| Compound | Space group | Case | Functional | Remark | Result |
|---|---|---|---|---|---|
| Bi2FeAlO6 | R3 | uniaxial strain ∥ [0001]: +3% | SCAN | - | theoretical band gap 1.88 eV |
| TiNiAl2 | I4/mmm | - | DFT (PBE) | without LO-TO splitting | highest optical phonon frequency at Γ 341 cm^-1 |
| PbCaZrNbO6 | F-43m | - | r2SCAN meta-GGA | doubtful: it includes the strain energy of another functional's geometry | E_f -2.83 eV atom⁻¹ |
| GeZr3O8 | Pmmm | - | r2SCAN meta-GGA | - | D_calc 6.235 g/cm3; mean distance to the closest neighbouring atom 2.125 angstrom; a 3.574 angstrom; lattice parameter b 5.020 angstrom; lattice parameter c 7.041 angstrom; ⟨d⟩ from the Ge site to its 8 NNs 2.105 angstrom |